Relaxed structures from a DFT study of Ga on Ge's site at the 90° Shockley partial in Ge (Fd-3m)

They can include metastable forms and reference structures, such as a clean host or a free molecule. Learned potentials proposed many of the starting structures, and made any amorphous part.

The defect in the dipole's cell (GaGe575), relaxed in r2SCAN:
576
Lattice="19.6666 -19.7399 -0.006 21.9507 19.7399 -0.0039 0 0 16.0607" pbc="T T T"
Ge 17.179 -13.557 0.048
Ge 24.102 -13.557 0.04
Ge 19.492 -12.736 0.038
Ge 26.37 -12.688 0.028
Ge 12.452 -10.285 0.033
Ge 14.79 -9.45 -0.002
Ge 32.072 6.046 0.036
Ge 34.404 6.95 0.045
Ge 27.417 9.456 -0.003
Ge 29.754 10.298 0.034
Ge 15.837 12.701 0.032
Ge 22.714 12.748 0.041
Ge 18.106 13.569 0.044
Ge 21.934 -16.853 0.103
Ge 17.292 -16.019 0.099
Ge 7.799 -6.941 0.06
Ge 10.132 -6.04 0.051
Ge 10.12 -3.518 0.074
Ge 33.169 -3.018 0.111
Ge 5.277 -2.867 0.118
Ge 36.938 2.883 0.106
Ge 9.04 3.029 0.117
Ge 32.111 3.52 0.054
Ge 4.539 3.729 0.103
Ge 25.027 13.568 0.05
Ge 18.002 16.024 0.102
Ge 24.92 16.031 0.098
Ge 20.273 16.866 0.108
Ge 39.624 -0.411 0.2
Ge 2.584 0.424 0.207
Ge 4.939 -0.407 0.272
Ge 37.271 0.421 0.264
Ge 32.727 -0.64 0.54
Ge 9.485 0.651 0.55
Ge 30.348 -0.651 1.481
Ge 11.861 0.667 1.491
Ge 16.446 -0.414 1.761
Ge 23.403 -0.4 1.819
Ge 18.806 0.413 1.822
Ge 25.764 0.427 1.754
Ge 29.775 -10.223 1.933
Ge 32.088 -7.087 1.928
Ge 25.228 -6.984 1.936
Ge 20.662 -6.161 1.939
Ge 27.529 -6.179 1.912
Ge 20.776 -3.697 1.896
Ge 27.589 -3.739 1.87
Ge 13.728 -3.63 1.898
Ge 29.902 -3.032 1.856
Ge 16.13 -2.864 1.89
Ge 23.108 -2.854 1.883
Ge 19.099 2.867 1.887
Ge 26.08 2.877 1.884
Ge 12.307 3.048 1.862
Ge 28.486 3.639 1.883
Ge 21.43 3.708 1.896
Ge 14.619 3.755 1.874
Ge 14.68 6.195 1.918
Ge 21.547 6.172 1.941
Ge 16.981 6.998 1.939
Ge 23.877 6.997 1.949
Ge 10.12 7.103 1.936
Ge 12.433 10.238 1.939
Ge 22.953 -12.73 2.041
Ge 15.967 -10.272 2.01
Ge 22.915 -10.273 1.993
Ge 18.296 -9.454 1.995
Ge 11.288 -9.424 2.043
Ge 25.206 -9.431 1.979
Ge 18.332 -6.987 1.951
Ge 11.302 -6.914 2.046
Ge 34.361 -6.245 2.04
Ge 13.661 -6.116 1.958
Ge 28.548 6.125 1.953
Ge 7.849 6.258 2.047
Ge 30.909 6.919 2.035
Ge 17.002 9.444 1.983
Ge 30.919 9.43 2.04
Ge 23.911 9.464 1.997
Ge 19.294 10.285 1.995
Ge 26.241 10.28 2.009
Ge 19.255 12.743 2.045
Ge 18.481 -16.846 2.113
Ge 20.773 -16.018 2.104
Ge 13.664 -13.587 2.065
Ge 20.659 -13.559 2.052
Ge 15.99 -12.747 2.051
Ge 6.589 -6.142 2.072
Ge 34.298 -3.814 2.105
Ge 6.507 -3.667 2.113
Ge 36.52 -2.882 2.114
Ge 8.827 -2.767 2.121
Ge 33.374 2.782 2.112
Ge 5.688 2.897 2.121
Ge 35.699 3.676 2.099
Ge 7.911 3.826 2.113
Ge 26.215 12.755 2.052
Ge 21.549 13.572 2.055
Ge 21.438 16.031 2.106
Ge 23.731 16.858 2.114
Ge 1.471 -0.416 2.209
Ge 40.74 0.428 2.2
Ge 36.158 -0.428 2.297
Ge 6.05 0.445 2.303
Ge 8.43 -0.324 2.488
Ge 33.776 0.338 2.479
Ge 12.927 -0.312 3.573
Ge 29.285 0.326 3.567
Ge 26.885 -0.409 3.738
Ge 15.325 0.424 3.744
Ge 19.928 -0.417 3.835
Ge 22.281 0.429 3.833
Ge 28.629 -9.44 3.943
Ge 28.631 -7.021 3.924
Ge 30.947 -6.319 3.924
Ge 24.114 -6.143 3.939
Ge 30.949 -3.917 3.889
Ge 17.281 -3.698 3.904
Ge 24.221 -3.682 3.895
Ge 19.641 -2.873 3.899
Ge 26.539 -2.856 3.87
Ge 12.558 -2.762 3.897
Ge 29.65 2.777 3.89
Ge 15.668 2.871 3.874
Ge 22.569 2.885 3.898
Ge 17.985 3.696 3.896
Ge 24.93 3.708 3.899
Ge 11.258 3.933 3.895
Ge 18.094 6.157 3.942
Ge 11.262 6.335 3.932
Ge 13.578 7.036 3.929
Ge 13.58 9.456 3.949
Ge 26.371 -12.687 4.043
Ge 19.459 -10.273 4.008
Ge 26.338 -10.252 3.992
Ge 14.791 -9.45 4.014
Ge 21.771 -9.445 3.995
Ge 14.822 -6.965 3.971
Ge 21.804 -6.982 3.952
Ge 17.175 -6.165 3.953
Ge 25.034 6.176 3.952
Ge 20.405 6.995 3.952
Ge 27.388 6.972 3.967
Ge 20.437 9.457 3.998
Ge 27.417 9.458 4.013
Ge 15.871 10.265 3.996
Ge 22.749 10.284 4.009
Ge 29.756 10.29 4.048
Ge 15.838 12.7 4.048
Ge 21.939 -16.853 4.118
Ge 17.288 -16.02 4.11
Ge 17.18 -13.557 4.065
Ge 24.103 -13.556 4.055
Ge 19.493 -12.737 4.054
Ge 12.452 -10.284 4.051
Ge 7.8 -6.945 4.073
Ge 10.131 -6.042 4.067
Ge 10.119 -3.519 4.089
Ge 33.169 -3.015 4.125
Ge 5.277 -2.866 4.133
Ge 36.929 2.882 4.124
Ge 9.039 3.03 4.133
Ge 32.092 3.528 4.081
Ge 4.542 3.729 4.119
Ge 32.073 6.051 4.062
Ge 34.407 6.951 4.066
Ge 22.714 12.748 4.056
Ge 18.105 13.57 4.059
Ge 25.027 13.568 4.066
Ge 18 16.026 4.117
Ge 24.921 16.03 4.113
Ge 20.273 16.867 4.123
Ge 39.623 -0.41 4.215
Ge 2.586 0.424 4.222
Ge 4.939 -0.406 4.287
Ge 37.268 0.421 4.282
Ge 32.726 -0.636 4.56
Ge 9.485 0.652 4.566
Ge 30.348 -0.651 5.503
Ge 11.861 0.667 5.506
Ge 16.446 -0.414 5.776
Ge 23.403 -0.401 5.835
Ge 18.805 0.413 5.836
Ge 25.764 0.427 5.773
Ge 29.775 -10.223 5.949
Ge 32.087 -7.087 5.944
Ge 27.529 -6.179 5.927
Ge 20.776 -3.697 5.911
Ge 27.589 -3.739 5.887
Ge 13.728 -3.63 5.913
Ge 29.902 -3.033 5.872
Ge 16.13 -2.864 5.905
Ge 23.108 -2.854 5.899
Ge 19.099 2.867 5.899
Ge 26.079 2.877 5.902
Ge 12.307 3.048 5.878
Ge 28.484 3.638 5.912
Ge 21.43 3.709 5.908
Ge 14.619 3.754 5.89
Ge 14.68 6.195 5.933
Ge 15.967 -10.272 6.027
Ge 22.915 -10.273 6.008
Ge 18.296 -9.454 6.011
Ge 25.206 -9.431 5.994
Ge 18.332 -6.987 5.966
Ge 25.228 -6.984 5.952
Ge 20.662 -6.161 5.954
Ge 13.661 -6.116 5.974
Ge 28.548 6.124 5.972
Ge 21.547 6.173 5.955
Ge 16.981 6.997 5.955
Ge 23.877 6.997 5.965
Ge 10.12 7.103 5.951
Ge 17.002 9.444 5.999
Ge 23.911 9.465 6.011
Ge 12.433 10.238 5.954
Ge 19.294 10.285 6.01
Ge 26.241 10.28 6.025
Ge 18.482 -16.846 6.124
Ge 20.774 -16.018 6.116
Ge 13.664 -13.587 6.087
Ge 20.659 -13.559 6.068
Ge 15.99 -12.747 6.067
Ge 22.953 -12.73 6.056
Ge 11.288 -9.424 6.061
Ge 11.302 -6.914 6.062
Ge 34.36 -6.244 6.055
Ge 6.589 -6.142 6.085
Ge 34.296 -3.812 6.121
Ge 6.507 -3.668 6.126
Ge 36.519 -2.882 6.13
Ge 8.827 -2.767 6.136
Ge 33.376 2.783 6.127
Ge 5.688 2.897 6.138
Ge 35.7 3.677 6.119
Ge 7.91 3.826 6.129
Ge 7.849 6.258 6.063
Ge 30.908 6.919 6.063
Ge 30.918 9.43 6.058
Ge 19.255 12.743 6.059
Ge 26.215 12.755 6.067
Ge 21.549 13.572 6.07
Ge 21.438 16.031 6.121
Ge 23.731 16.858 6.129
Ge 1.471 -0.416 6.223
Ge 40.74 0.429 6.215
Ge 36.157 -0.428 6.316
Ge 6.05 0.445 6.319
Ge 8.43 -0.324 6.503
Ge 33.775 0.34 6.499
Ge 12.928 -0.312 7.588
Ge 29.286 0.33 7.589
Ge 19.927 -0.417 7.85
Ge 26.886 -0.409 7.756
Ge 15.326 0.425 7.759
Ge 22.279 0.428 7.848
Ge 28.63 -7.022 7.94
Ge 30.946 -6.319 7.939
Ge 30.948 -3.918 7.906
Ge 17.281 -3.698 7.919
Ge 24.221 -3.682 7.91
Ge 19.64 -2.873 7.914
Ge 26.539 -2.856 7.886
Ge 12.558 -2.761 7.913
Ge 29.656 2.781 7.916
Ge 15.67 2.871 7.889
Ge 22.564 2.885 7.911
Ge 17.988 3.696 7.911
Ge 24.921 3.708 7.913
Ge 11.258 3.933 7.911
Ge 11.262 6.335 7.947
Ge 13.578 7.036 7.945
Ge 19.46 -10.272 8.024
Ge 26.337 -10.253 8.007
Ge 14.79 -9.45 8.03
Ge 21.771 -9.445 8.01
Ge 28.628 -9.441 7.958
Ge 14.822 -6.965 7.986
Ge 21.804 -6.982 7.967
Ge 17.175 -6.165 7.968
Ge 24.114 -6.143 7.954
Ge 18.095 6.156 7.957
Ge 25.035 6.175 7.967
Ge 20.405 6.994 7.967
Ge 27.39 6.971 7.988
Ge 13.58 9.456 7.965
Ge 20.438 9.457 8.013
Ge 27.417 9.457 8.028
Ge 15.871 10.266 8.011
Ge 22.749 10.284 8.024
Ge 21.934 -16.853 8.134
Ge 17.293 -16.02 8.121
Ge 17.18 -13.557 8.082
Ge 24.102 -13.557 8.071
Ge 19.492 -12.736 8.069
Ge 26.37 -12.688 8.059
Ge 12.452 -10.286 8.068
Ge 7.799 -6.942 8.086
Ge 10.132 -6.041 8.082
Ge 10.12 -3.518 8.104
Ge 33.167 -3.014 8.14
Ge 5.277 -2.867 8.148
Ge 36.94 2.883 8.14
Ge 9.04 3.029 8.148
Ge 32.107 3.519 8.107
Ge 4.539 3.729 8.134
Ge 32.071 6.045 8.088
Ge 34.403 6.949 8.087
Ge 29.754 10.296 8.063
Ge 15.837 12.702 8.063
Ge 22.714 12.748 8.071
Ge 18.106 13.569 8.073
Ge 25.027 13.568 8.081
Ge 18.002 16.023 8.131
Ge 24.92 16.031 8.128
Ge 20.273 16.866 8.137
Ge 39.624 -0.411 8.228
Ge 2.584 0.424 8.237
Ge 4.938 -0.407 8.302
Ge 37.272 0.421 8.299
Ge 32.724 -0.638 8.581
Ge 9.486 0.651 8.581
Ge 30.343 -0.647 9.528
Ge 11.862 0.667 9.522
Ge 16.447 -0.414 9.791
Ge 23.402 -0.401 9.849
Ge 25.761 0.427 9.789
Ge 27.528 -6.18 9.942
Ge 20.775 -3.697 9.926
Ge 27.589 -3.74 9.903
Ge 13.729 -3.629 9.928
Ge 29.901 -3.03 9.888
Ge 16.131 -2.863 9.92
Ge 23.107 -2.854 9.914
Ge 18.807 0.414 9.852
Ge 19.101 2.867 9.916
Ge 26.075 2.878 9.91
Ge 12.308 3.048 9.893
Ge 28.474 3.628 9.939
Ge 21.433 3.708 9.925
Ge 14.62 3.754 9.905
Ge 14.68 6.195 9.948
Ge 15.967 -10.273 10.043
Ge 22.914 -10.273 10.023
Ge 29.775 -10.223 9.964
Ge 18.295 -9.455 10.026
Ge 25.206 -9.431 10.009
Ge 32.088 -7.087 9.959
Ge 18.332 -6.987 9.981
Ge 25.228 -6.985 9.967
Ge 20.661 -6.161 9.969
Ge 13.661 -6.114 9.989
Ge 28.556 6.118 9.988
Ge 21.548 6.172 9.97
Ge 16.981 6.998 9.97
Ge 23.878 6.997 9.98
Ge 10.12 7.103 9.966
Ge 17.002 9.444 10.014
Ge 23.912 9.464 10.027
Ge 12.433 10.238 9.97
Ge 19.294 10.285 10.025
Ge 26.242 10.28 10.04
Ge 18.475 -16.846 10.143
Ge 20.768 -16.019 10.133
Ge 13.66 -13.592 10.108
Ge 20.658 -13.56 10.083
Ge 15.984 -12.748 10.083
Ge 22.952 -12.731 10.071
Ge 11.287 -9.422 10.077
Ge 11.303 -6.913 10.076
Ge 34.359 -6.242 10.07
Ge 6.589 -6.143 10.101
Ge 34.296 -3.81 10.137
Ge 6.508 -3.669 10.142
Ge 36.522 -2.885 10.144
Ge 35.691 3.668 10.12
Ge 7.91 3.826 10.143
Ge 7.849 6.258 10.078
Ge 30.914 6.929 10.091
Ge 30.916 9.433 10.067
Ge 19.255 12.743 10.075
Ge 26.215 12.754 10.082
Ge 21.549 13.572 10.085
Ge 21.437 16.031 10.137
Ge 23.73 16.859 10.144
Ge 8.827 -2.767 10.151
Ge 1.468 -0.416 10.239
Ge 40.737 0.429 10.231
Ge 33.376 2.792 10.169
Ge 5.687 2.897 10.153
Ge 36.159 -0.435 10.328
Ge 6.049 0.445 10.334
Ge 8.429 -0.325 10.518
Ge 33.791 0.355 10.499
Ge 12.928 -0.312 11.604
Ge 29.261 0.342 11.603
Ge 26.88 -0.419 11.77
Ge 15.326 0.425 11.774
Ge 30.951 -3.914 11.92
Ge 17.283 -3.696 11.934
Ge 24.217 -3.686 11.925
Ge 19.641 -2.871 11.93
Ge 26.532 -2.86 11.901
Ge 12.558 -2.762 11.928
Ge 19.929 -0.416 11.866
Ge 22.281 0.429 11.864
Ge 29.679 2.776 11.915
Ge 15.671 2.871 11.904
Ge 22.569 2.885 11.929
Ge 17.988 3.696 11.926
Ge 24.929 3.706 11.93
Ge 11.258 3.933 11.925
Ge 19.458 -10.274 12.039
Ge 26.338 -10.252 12.022
Ge 14.792 -9.444 12.044
Ge 21.769 -9.447 12.025
Ge 28.629 -9.44 11.974
Ge 14.825 -6.961 12.001
Ge 21.802 -6.985 11.982
Ge 28.631 -7.02 11.955
Ge 30.947 -6.316 11.954
Ge 17.177 -6.162 11.983
Ge 24.111 -6.146 11.969
Ge 18.095 6.157 11.972
Ge 25.036 6.174 11.982
Ge 11.262 6.334 11.962
Ge 13.578 7.036 11.96
Ge 20.405 6.994 11.982
Ge 27.391 6.971 11.997
Ge 13.58 9.456 11.979
Ge 20.438 9.457 12.028
Ge 27.418 9.456 12.043
Ge 15.871 10.266 12.025
Ge 22.75 10.283 12.039
Ge 21.934 -16.853 12.149
Ge 17.278 -16.023 12.141
Ge 17.177 -13.559 12.095
Ge 24.102 -13.556 12.086
Ge 19.489 -12.738 12.084
Ge 26.37 -12.687 12.074
Ge 12.458 -10.282 12.081
Ge 7.8 -6.944 12.103
Ge 10.132 -6.041 12.097
Ge 10.12 -3.519 12.119
Ga 32.084 3.522 12.113
Ge 4.539 3.729 12.149
Ge 32.072 6.021 12.095
Ge 34.383 6.959 12.097
Ge 29.757 10.293 12.079
Ge 15.837 12.702 12.078
Ge 22.715 12.747 12.086
Ge 18.106 13.569 12.089
Ge 25.027 13.568 12.096
Ge 18.001 16.023 12.147
Ge 24.92 16.031 12.143
Ge 33.169 -3.005 12.155
Ge 5.277 -2.867 12.164
Ge 39.619 -0.41 12.245
Ge 36.917 2.884 12.157
Ge 9.039 3.029 12.163
Ge 20.272 16.867 12.153
Ge 4.938 -0.407 12.318
Ge 2.584 0.424 12.252
Ge 37.265 0.422 12.313
Ge 32.736 -0.623 12.585
Ge 9.485 0.651 12.596
Ge 30.35 -0.644 13.521
Ge 11.862 0.667 13.537
Ge 16.447 -0.414 13.807
Ge 25.76 0.428 13.801
Ge 20.775 -3.697 13.942
Ge 27.59 -3.738 13.915
Ge 13.729 -3.629 13.944
Ge 29.903 -3.025 13.9
Ge 16.131 -2.863 13.935
Ge 23.107 -2.854 13.929
Ge 23.402 -0.401 13.866
Ge 18.807 0.414 13.867
Ge 19.101 2.867 13.931
Ge 26.077 2.879 13.937
Ge 12.307 3.048 13.908
Ge 28.477 3.629 13.913
Ge 21.433 3.708 13.94
Ge 14.62 3.754 13.92
Ge 22.914 -10.273 14.038
Ge 29.775 -10.223 13.979
Ge 18.295 -9.455 14.041
Ge 25.206 -9.431 14.025
Ge 32.088 -7.087 13.973
Ge 18.332 -6.988 13.996
Ge 25.228 -6.984 13.982
Ge 20.661 -6.161 13.985
Ge 27.529 -6.178 13.958
Ge 13.661 -6.114 14.004
Ge 28.555 6.118 13.998
Ge 14.68 6.195 13.963
Ge 21.548 6.172 13.986
Ge 16.981 6.998 13.985
Ge 23.878 6.997 13.994
Ge 10.12 7.103 13.981
Ge 17.002 9.444 14.029
Ge 23.912 9.464 14.042
Ge 12.433 10.238 13.985
Ge 19.294 10.285 14.041
Ge 20.769 -16.019 14.148
Ge 13.659 -13.594 14.105
Ge 20.658 -13.56 14.098
Ge 15.983 -12.749 14.096
Ge 22.952 -12.731 14.087
Ge 15.966 -10.273 14.055
Ge 11.287 -9.422 14.088
Ge 11.303 -6.913 14.092
Ge 34.36 -6.242 14.084
Ge 6.589 -6.143 14.116
Ge 34.296 -3.81 14.149
Ge 33.369 2.774 14.128
Ge 7.849 6.258 14.093
Ge 30.913 6.932 14.07
Ge 30.916 9.435 14.093
Ge 26.242 10.28 14.054
Ge 19.255 12.743 14.09
Ge 26.215 12.754 14.098
Ge 21.549 13.572 14.1
Ge 18.475 -16.845 14.157
Ge 6.508 -3.669 14.157
Ge 36.521 -2.885 14.16
Ge 8.827 -2.767 14.167
Ge 40.738 0.429 14.246
Ge 5.687 2.897 14.167
Ge 35.684 3.666 14.161
Ge 7.91 3.826 14.158
Ge 21.437 16.031 14.151
Ge 23.731 16.859 14.16
Ge 1.468 -0.416 14.254
Ge 36.155 -0.435 14.345
Ge 6.049 0.445 14.349
Ge 8.429 -0.325 14.533
Ge 33.784 0.35 14.533
Ge 12.928 -0.312 15.619
Ge 29.286 0.332 15.608
Ge 26.887 -0.408 15.782
Ge 15.326 0.425 15.789
Ge 30.948 -3.917 15.933
Ge 17.281 -3.698 15.949
Ge 24.222 -3.682 15.94
Ge 19.64 -2.873 15.945
Ge 26.539 -2.855 15.914
Ge 12.558 -2.761 15.943
Ge 19.927 -0.417 15.882
Ge 22.279 0.428 15.879
Ge 29.658 2.784 15.923
Ge 15.67 2.871 15.919
Ge 22.564 2.885 15.947
Ge 17.988 3.696 15.942
Ge 24.922 3.708 15.945
Ge 11.258 3.933 15.94
Ge 26.338 -10.253 16.037
Ge 21.771 -9.445 16.04
Ge 28.628 -9.441 15.989
Ge 14.823 -6.965 16.016
Ge 21.804 -6.982 15.997
Ge 28.63 -7.022 15.969
Ge 30.946 -6.318 15.969
Ge 17.175 -6.165 15.999
Ge 24.114 -6.143 15.984
Ge 18.095 6.157 15.988
Ge 25.034 6.175 15.998
Ge 11.262 6.335 15.977
Ge 13.578 7.036 15.975
Ge 20.405 6.994 15.997
Ge 27.39 6.971 16.007
Ge 13.58 9.456 15.994
Ge 20.438 9.457 16.044
Ge 15.871 10.266 16.04
Ge 19.46 -10.272 16.054
Ge 22.749 10.283 16.054
